Computed values

Formula  Case  Functional  Remark  ΔH(298 K) of reaction [eV]
the reaction Ti(N(CH3)2)4(g) + 2 SiH2Cl2(g) → TiSi2(s) + 2 HN(CH3)2(g) + 2 CH3NCH2(g) + 4 HCl(g)  -  ωB97M(2) with measured sublimation enthalpies and rev-vdW-DF2's formation energy of the solid  the same calculation in ωB97M-V missed its lab check  4.70
reaction 2 NiCp2(g) + 3 Al(C2H5)3(g) → Ni2Al3(s) + 4 CpH(g) + 9 C2H4(g) + 5/2 H2(g)  -  ωB97M(2) with measured sublimation enthalpies and rev-vdW-DF2's formation energy of the solid  the same calculation in ωB97M-V missed its lab check  4.78
reaction WO$_{2}$Cl$_{2}$(g) + H$_{2}$(g) → W(s) + O$_{2}$(g) + 2 HCl(g)  -  ωB97M-V with measured sublimation enthalpies  this method missed its lab check  4.71
reaction Co(iPr-amd)2(g) + SiH3CH3(g) → CoSi(s) + 4 CH3CCH(g) + 2 CH3CN(g) + 1/2 C2H4(g) + 8 H2(g) + N2(g)  iPr-amd: N,N'-diisopropylacetamidinate  ωB97M(2) with measured sublimation enthalpies and rev-vdW-DF2's formation energy of the solid  the same calculation in ωB97M-V missed its lab check  10.52